Computed values

molybdenum hemicarbide in Pbcn, No. 60, vacancy-assisted La migration, on the Mo site, paired with a V_Mo, axes a < c < b | PBEsol on r²SCAN geometries (remark: not checked against measurements) | solute–vacancy binding energy (positive = attractive) 2.96 eV
TiRu in Pm-3m, No. 221, vacancy-assisted Mg migration, Ru-site substitutional–vacancy pair, vacancy also on the Ru site | optB86b-vdW on r²SCAN geometries (remark: not checked against measurements) | solute–vacancy binding energy (positive = attractive) 0.06 eV
RhAl in Pm-3m, Ag migration by the vacancy mechanism, on Al's site, paired with a vacancy of Al | PBEsol on r²SCAN geometries (remark: not checked against measurements) | solute–vacancy binding energy (positive = attractive) -0.13 eV
niobium diboride in P6/mmm, No. 191, vacancy-assisted Mg migration, Nb-site substitutional–vacancy pair, vacancy also on the Nb site | DFT (r2SCAN) (remark: not checked against measurements; the ideal crystal is unstable in this method) | solute–vacancy binding energy (positive = attractive) 0.04 eV
Al3Ni2 in P-3m1, No. 164, vacancy-assisted Sc migration, starting from Sc_Ni + V_Ni, lowest-energy pair with Sc moved to the Al site | RPBE on r²SCAN geometries (remark: not checked against measurements; may not be converged with the cell's size; the host rearranges differently round the pair and the lone vacancy) | solute–vacancy binding energy (positive = attractive) 1.43 eV
Ta2N in P-31m, Ge migration by the vacancy mechanism, on Ta's site, paired with a vacancy of Ta | optB86b-vdW on r²SCAN geometries (remark: not checked against measurements) | solute–vacancy binding energy (positive = attractive) 1.08 eV
niobium(III) nitride in P-6m2, No. 187, vacancy-assisted Ir migration, Nb-site substitutional–vacancy pair, vacancy also on the Nb site | optB86b-vdW on r²SCAN geometries (remark: not checked against measurements) | solute–vacancy binding energy (positive = attractive) 1.45 eV
columbium carbide in Fm-3m, No. 225, vacancy-assisted Ir migration, Nb-site substitutional–vacancy pair, vacancy also on the Nb site | optB86b-vdW on r²SCAN geometries (remark: not checked against measurements) | solute–vacancy binding energy (positive = attractive) 0.27 eV
hafnium(III) nitride in Fm-3m, No. 225, vacancy-assisted Ga migration, N-site substitutional–vacancy pair, vacancy also on the N site | RPBE on r²SCAN geometries (remark: not checked against measurements) | solute–vacancy binding energy (positive = attractive) 0.21 eV
titanium disilicide in Fddd, No. 70, vacancy-assisted Sb migration, replacing silicon, with a silicon-site vacancy as its partner, axes labelled in order of increasing length a, b, c | PBEsol on r²SCAN geometries (remark: not checked against measurements) | solute–vacancy binding energy (positive = attractive) 0.51 eV
V2AlC in P63/mmc, Ga migration by the vacancy mechanism, on Al's site, paired with a vacancy of Al | DFT (r2SCAN) (remark: not checked against measurements) | solute–vacancy binding energy (positive = attractive) 0.08 eV
zirconium disilicide in Cmcm, No. 63, vacancy-assisted Al migration, replacing Si, paired with a vacancy on the Si sublattice, axis lengths c < a < b | PBEsol on r²SCAN geometries (remark: not checked against measurements) | solute–vacancy binding energy (positive = attractive) -0.08 eV
titanium diboride in P6/mmm, No. 191, vacancy-assisted Ga migration, Ti-site substitutional–vacancy pair, vacancy also on the Ti site | PBEsol on r²SCAN geometries (remark: not checked against measurements; may not be converged with the cell's size) | solute–vacancy binding energy (positive = attractive) 0.18 eV
tantalum(III) nitride in P-62m, No. 189, vacancy-assisted Hf migration, Ta-site substitutional–vacancy pair, vacancy also on the Ta site | DFT (r2SCAN) (remark: not checked against measurements; may not be converged with the cell's size) | solute–vacancy binding energy (positive = attractive) -0.21 eV
nickel disilicide in Fm-3m, No. 225, vacancy-assisted Hf migration, Ni-site substitutional–vacancy pair, vacancy also on the Ni site | PBEsol on r²SCAN geometries (remark: not checked against measurements; the host rearranges differently round the pair and the lone vacancy; in the lowest pair an atom of Si has filled the Ni vacancy and left its own site empty) | solute–vacancy binding energy (positive = attractive) 1.60 eV
iridium monosilicide in Pnma, No. 62, vacancy-assisted Mo migration, Ir-substitutional, in a pair with V_Ir, axes chosen so that c > a > b | DFT (r2SCAN) (remark: not checked against measurements) | solute–vacancy binding energy (positive = attractive) 0.12 eV